Simulation summary

According to LAK on r2SCAN geometries, an O atom (bonded to 1 In, 1 Ga and 1 Zn; to 1 In, 1 Ga and 2 Zn without the defect; 2.33 Å from the defect) at an O vacancy holding one H (charge +1; as H on metal; the missing O was bonded to 1 In, 2 Ga and 1 Zn; nearest metals Ga at 1.7 Å, In at 2.5 Å, Ga at 2.6 Å, Zn at 2.7 Å and Ga at 3.4 Å) in low-density a-InGaZnO4 (ρ = 5.53 g/cm³) (remark: such values missed their lab check; a learned potential made the glass) has a nuclear quadrupole coupling constant C_Q of ¹⁷O of 5.96 MHz.